{"formula": "β-GaCo", "case": "-4.5% biaxial strain parallel to (001)", "xc": "DFT-PBEsol", "remark": "doubtful: differences from other cells or methods may come from unequal k-meshes, smearings or other settings", "lowest optical phonon at the zone centre (negative if imaginary) [cm⁻¹]": 239.1}
{"formula": "MgSiN2", "sg": "R3m", "case": "on the lattice of MgGeN2", "xc": "DFT-PBEsol", "lowest optical phonon at the zone centre (negative if imaginary) [cm⁻¹]": 210.2}
{"formula": "SnTl4S4", "sg": "P-43m", "xc": "DFT-PBEsol", "lowest optical phonon at the zone centre (negative if imaginary) [cm⁻¹]": 10.70, "birefringence (extraordinary less ordinary index)": 0.000}
{"formula": "wurtzite AlN", "sg": "P63mc", "xc": "r²SCAN+rVV10", "lowest optical phonon at the zone centre (negative if imaginary) [cm⁻¹]": 249.6}
{"formula": "Ga2In2SeTe3", "sg": "Fmm2", "xc": "DFT (LDA)", "lowest optical phonon at the zone centre (negative if imaginary) [cm⁻¹]": -51.53}
{"formula": "zinc-blende GaAs", "sg": "F-43m", "case": "-1.5% biaxial strain parallel to (001)", "xc": "Tersoff (force field)", "lowest optical phonon at the zone centre (negative if imaginary) [cm⁻¹]": 355.8}
{"formula": "AlIn2SbAs2", "sg": "I-4m2", "case": "-3% biaxial strain parallel to (001)", "xc": "DFT (LDA)", "lowest optical phonon at the zone centre (negative if imaginary) [cm⁻¹]": 35.57}
{"formula": "P", "case": "2D sheet, uniaxial ε = -0.8% along the shortest lattice translation", "xc": "DFT-PBEsol", "lowest optical phonon at the zone centre (negative if imaginary) [cm⁻¹]": 115.1}